Simulation summary

Task: estimate the DFT-r2SCAN result for the (111) surface of Heusler Ni2MnSn in Fm-3m.
Answer: surface energy per unit area 1.61 J m-2